According to DFT-PBEsol, the AlGaSrS4 (100) surface (space group P4/nbm) (slab thickness = 11.0 Å) has a surface energy γ of 0.3 J m⁻².
At the HSE12s level, the ZnAgAu6Ba2 (010) surface (space group C2/m) (slab thickness = 6.9 Å) (remark: doubtful: it includes the strain energy of another functional's geometry) shows a surface energy γ of 0.5 J m⁻².
At the PET-OMat-S (machine-learned potential) level, the L21 AlMn2Ti (110) surface (slab thickness = 6.2 Å) shows a surface energy γ of 2.1 J m⁻².
At the DFT-HSE06 level, the Ti6C3N2 (110) surface (space group C2/m) (slab thickness = 4.3 Å) (remark: doubtful: it includes the strain energy of another functional's geometry) shows a surface energy γ of 3.0 J m⁻².